Q: What does r2SCAN+rVV10 with HSE06 band edges give for the cubic ZrIr3 (100)/cubic lanthanum aluminate (100) contact, lattice match 3 (remark: this method failed a lab check: a barrier's change between two metals on one substrate)?
A: The n-type barrier height is 0.729 eV and the p-type barrier height is 4.14 eV.

Task: estimate the r2SCAN+rVV10 result for P-3m1 TiTe2(0001) on F-43m AlAs(110).
Answer: shortest interatomic distance across the interface 3.57 Å and interface dipole 0.103 eV